With GGA-PBE, we obtain for In2Ga4ScAlSe12 (P1) (+1.5% biaxial strain in the (010) plane) (remark: doubtful: it includes the strain energy of another functional's geometry) a strain energy E_s of -3.041 meV/atom.
With GGA-PBEsol, we obtain for a freestanding sheet of Al2SeS (under an in-plane biaxial strain of -0.75%) a strain energy E_s of 1.260 meV/atom and an average in-plane stress σ_2D (+ tensile, − compressive) of -0.789 N/m.
Calculations on a freestanding sheet of MoSe2 (molybdenum selenide) (-1.2% in-plane uniaxial strain perpendicular to the shortest lattice vector) with Stillinger-Weber (force field) yield a strain energy E_s of 1.485 meV/atom and an in-plane uniaxial stress (+ tensile, − compressive) of -1.255 N/m.
With SevenNet-l3i5 (machine-learned potential), we obtain for MnS2 (manganese sulfide) (Pnnm) (uniaxial [100] strain of +0.75%) a strain energy E_s of 0.362 meV/atom and a uniaxial tensile stress (negative in compression) of 1.112 GPa.
Calculations on Na3LiS4 (sodium lithium sulfide) (P3m1) (+2% (0001) biaxial strain, out-of-plane dimension fixed) with GGA-PBEsol yield a strain energy E_s of 3.424 meV/atom and an avg. in-plane stress (+ = tension) of 1.545 GPa.
Calculations on Ge3SiO8 (C2/m) (uniaxial [100] strain of -1.6%) with rigid-ion Morse (force field) yield a strain energy E_s of 2.563 meV/atom and a uniaxial tensile stress (negative in compression) of -5.646 GPa.
Calculations on ZB InAs (-3% (001) biaxial strain, out-of-plane dimension fixed) with revPBE+D3(BJ) yield a strain energy E_s of 20.92 meV/atom and an avg. in-plane stress (+ = tension) of -4.228 GPa.
Calculations on GeSiO4 (Cmmm) (uniaxial [001] strain of -2.4%) with GGA-PBEsol yield a strain energy E_s of 8.400 meV/atom and a uniaxial tensile stress (negative in compression) of -12.98 GPa.
With MACE-MPA-0 (machine-learned potential), we obtain for Cd7Sn intermetallic (P4/mmm) (sheared by +4.5% between the [001] and [100] axes) a strain energy E_s of -0.359 meV/atom and a shear stress τ of -0.102 GPa.
Calculations on GeSi5N8 (Pm) (-1.6% biaxial strain in the (001) plane) with PET-OMat-S (machine-learned potential) yield a strain energy E_s of 7.690 meV/atom and an avg. in-plane stress (+ = tension) of -7.155 GPa.
Calculations on Nb2AsP (Imm2) (+1% uniaxial strain along [100]) with GGA-PBE yield a strain energy E_s of 1.162 meV/atom and a uniaxial tensile stress (negative in compression) of 2.154 GPa.
Calculations on half-Heusler TiPtSn ((001)-plane biaxial strain: +3%) with GGA-PBEsol yield a strain energy E_s of 21.51 meV/atom and an avg. in-plane stress (+ = tension) of 5.922 GPa.
With GGA-PBEsol, we obtain for MgSiO3 (R3c) (uniaxially strained by +3% along [0001], zero transverse strain) a strain energy E_s of 8.317 meV/atom and a uniaxial tensile stress (negative in compression) of 10.22 GPa.
With RPBE, we obtain for GaAlBi2 (P-4m2) (+2% uniaxial strain along [001]) a strain energy E_s of 1.572 meV/atom and a uniaxial tensile stress (negative in compression) of 0.730 GPa.
With GGA-PBE, we obtain for Sc4InN5 (I4/mmm) (-0.75% biaxial strain in the (001) plane) a strain energy E_s of 1.772 meV/atom and an avg. in-plane stress (+ = tension) of -3.053 GPa.
With rigid-ion Morse (force field), we obtain for K2NiF4-type Ba2ZrO4 (uniaxial [110] strain of -3%) a strain energy E_s of 8.652 meV/atom and a uniaxial tensile stress (negative in compression) of -5.483 GPa.
Calculations on MgO (magnesium oxide) (Fm-3m) ((111)-plane biaxial strain: -2.4%) with GGA-PBE yield a strain energy E_s of 14.38 meV/atom and an avg. in-plane stress (+ = tension) of -10.12 GPa.
Calculations on a freestanding sheet of TiSTe (uniaxially strained by +2% along a shortest lattice vector) with r2SCAN+SOC yield a strain energy E_s of 2.700 meV/atom and an in-plane uniaxial stress (+ tensile, − compressive) of 1.183 N/m.
With rigid-ion Morse (force field), we obtain for cubic SrTiO3 (Pm-3m) ((001)-plane biaxial strain: -0.75%) a strain energy E_s of 1.114 meV/atom and an avg. in-plane stress (+ = tension) of -1.996 GPa.
With PET-OMat-S (machine-learned potential), we obtain for LaAu intermetallic (Cmcm) ((001)-plane biaxial strain: -1%) a strain energy E_s of 1.558 meV/atom and an avg. in-plane stress (+ = tension) of -0.899 GPa.
Calculations on YScIn2N4 (Pmm2) (+0.8% uniaxial strain along [100]) with PET-OMat-S (machine-learned potential) yield a strain energy E_s of 0.735 meV/atom and a uniaxial tensile stress (negative in compression) of 2.211 GPa.
With DFT-LDA, we obtain for SnSi3 (P3m1) (+1.6% uniaxial strain along [11-20], other dimensions held) a strain energy E_s of 2.286 meV/atom and a uniaxial tensile stress (negative in compression) of 2.107 GPa.
Calculations on Ba2SnTiO6 (Fm-3m) (+2% biaxial strain in the (001) plane) with GGA-PBE yield a strain energy E_s of 8.935 meV/atom and an avg. in-plane stress (+ = tension) of 5.236 GPa.
With PET-MAD-S 1.6 (machine-learned potential), we obtain for a freestanding sheet of MoS2 (molybdenum sulfide) (under an in-plane biaxial strain of +4.5%) a strain energy E_s of 56.65 meV/atom and an average in-plane stress σ_2D (+ tensile, − compressive) of 6.216 N/m.